First-principles data

crystal  space group  case  functional  remark  result
Zn2AsBr  R3m  [0001]–[1-100] shear strain: +1.5%  r²SCAN  -  E_strain 0.097 meV/atom; shearing stress 0.079 GPa
gallium(III) arsenide  -  under biaxial strain of +2.4% in the (110) plane  DFT-LDA  -  E_strain 12.36 meV/atom; average in-plane stress (σxx + σyy)/2 (tensile > 0) 3.571 GPa
PbSnSeTe  P4/mmm  under biaxial strain of +3.6% in the (001) plane  r²SCAN  -  E_strain 28.44 meV/atom; average in-plane stress (σxx + σyy)/2 (tensile > 0) 3.705 GPa
ordered Ga0.25Al0.75As  Amm2  uniaxial strain ε = +3% along [100]  CHGNet 0.3.0 (machine-learned potential)  -  E_strain 1.084 meV/atom; stress along the uniaxial loading direction (positive for tension) 0.611 GPa
trititanium aluminide  P63/mmc  [0001]–[1-100] shear strain: +3.6%  r²SCAN  -  E_strain 4.579 meV/atom; shearing stress 2.465 GPa
tetragonal potassium niobium oxide  -  ε = +2% along [100], all other strain components zero  GGA-PBEsol  -  E_strain 5.242 meV/atom; stress along the uniaxial loading direction (positive for tension) 7.061 GPa
ordered HgCl0.5I0.5  I4mm  uniaxial strain ε = +1% along [110]  rev-vdW-DF2  -  E_strain 0.210 meV/atom; stress along the uniaxial loading direction (positive for tension) 0.283 GPa
Ta2Se8I  I422  under biaxial strain of -1.6% in the (001) plane  PET-OMat-S (machine-learned potential)  -  E_strain 1.554 meV/atom; average in-plane stress (σxx + σyy)/2 (tensile > 0) -0.577 GPa
AuCu3-type ScIn3  -  under biaxial strain of -0.5% in the (111) plane  PET-OMat-S (machine-learned potential)  -  E_strain 0.312 meV/atom; average in-plane stress (σxx + σyy)/2 (tensile > 0) -0.421 GPa
alpha-elemental boron  -  uniaxial strain ε = +0.75% along [1-100]  r²SCAN  -  E_strain 0.507 meV/atom; stress along the uniaxial loading direction (positive for tension) 3.176 GPa
Mo5Cr2  Fmmm  under biaxial strain of +2% in the (001) plane, other dimensions fixed  MACE-MPA-0 (machine-learned potential)  -  E_strain 23.36 meV/atom; average in-plane stress (σxx + σyy)/2 (tensile > 0) 11.98 GPa
NbMo  Cmmm  [010]–[001] shear strain: +1.8%  MACE-MPA-0 (machine-learned potential)  -  E_strain 2.306 meV/atom; shearing stress 2.439 GPa
SnPtSe2S2  -  two-dimensional crystal, in-plane strain: +3%, biaxial  MACE-MPA-0+D3(BJ) (machine-learned potential)  -  E_strain 20.27 meV/atom; mean in-plane 2D stress (positive = tensile) 2.623 N/m
FePt2Ni5  P4/mmm  +0.75% biaxial strain in the (001) plane  PET-OMat-S (machine-learned potential)  -  E_strain 0.992 meV/atom; average in-plane stress (σxx + σyy)/2 (tensile > 0) 1.715 GPa
ordered W0.5Mo0.5S1.5Se0.5  P3m1  under biaxial strain of -1.6% in the (0001) plane  rev-vdW-DF2  -  E_strain 8.302 meV/atom; average in-plane stress (σxx + σyy)/2 (tensile > 0) -4.613 GPa
spinel cadmium indium oxide  Fd-3m  under biaxial strain of +1.5% in the (110) plane  PET-OMat-S (machine-learned potential)  -  E_strain 4.040 meV/atom; average in-plane stress (σxx + σyy)/2 (tensile > 0) 2.966 GPa
silicon dioxide  C2221  under biaxial strain of -1.5% in the (100) plane  r²SCAN  -  E_strain 2.652 meV/atom; average in-plane stress (σxx + σyy)/2 (tensile > 0) -1.442 GPa
ZrTa3Nb4N8  P3m1  under biaxial strain of -1% in the (0001) plane  PET-MAD-S 1.6 (machine-learned potential)  -  E_strain 4.384 meV/atom; average in-plane stress (σxx + σyy)/2 (tensile > 0) -6.697 GPa
Mg2SSe  P-4m2  -2% biaxial strain in the (001) plane  MACE-MPA-0+D3(BJ) (machine-learned potential)  -  E_strain 3.006 meV/atom; average in-plane stress (σxx + σyy)/2 (tensile > 0) -1.026 GPa
CoPd2Ni3  C2  uniaxial strain ε = -3% along [001]  MACE-MPA-0 (machine-learned potential)  doubtful  E_strain -24.96 meV/atom; stress along the uniaxial loading direction (positive for tension) 2.406 GPa
ordered Sn0.5Si0.5C  P63mc  under biaxial strain of -1.6% in the (0001) plane  PET-OMAD-S+D3(BJ) (machine-learned potential)  -  E_strain 8.143 meV/atom; average in-plane stress (σxx + σyy)/2 (tensile > 0) -6.582 GPa
Hf2S3O  P21  under biaxial strain of -2.4% in the (100) plane, other dimensions fixed  PET-MAD-S 1.6 (machine-learned potential)  -  E_strain 16.78 meV/atom; average in-plane stress (σxx + σyy)/2 (tensile > 0) -6.274 GPa
ordered Ge1.5Si1.5N4  Imm2  under biaxial strain of +2.25% in the (100) plane, other dimensions fixed  MACE-MPA-0 (machine-learned potential)  -  E_strain 17.97 meV/atom; average in-plane stress (σxx + σyy)/2 (tensile > 0) 12.94 GPa
InGa3Se4  P3m1  +2.4% uniaxial strain along [11-20], other dimensions held  PBE+D3(BJ)  -  E_strain 3.647 meV/atom; stress along the uniaxial loading direction (positive for tension) 1.860 GPa